Computed values

| formula | symmetry | system | theory | result | experiment |
|---|---|---|---|---|---|
| ordered In<sub>0.8</sub>Al<sub>0.2</sub>P<sub>0.2</sub>As<sub>0.8</sub> | No. 44 | - | PET-OMat-S (machine-learned potential) | isotropic shear modulus μ (Hill approximation) 28.68 GPa; modulus of elasticity (Hill average) 73.05 GPa; VRH Poisson's ratio 0.274; empirical Vickers hardness estimate 4.330 GPa; polycrystalline P-wave velocity 4.329 km s⁻¹; polycrystalline transverse sound velocity 2.416 km s⁻¹ | - |
| WO<sub>3</sub> | No. 129 | [001]–[110] shear strain: +4.5% | HSE06 | calculated min. direct gap 1.770 eV; strain energy E<sub>s</sub> 5.352 meV atom⁻¹; τ 2.747 GPa | unstrained WO3 (P21/c): smallest direct gap = 3.5 eV (direct optical gap, photoelectrochemical) |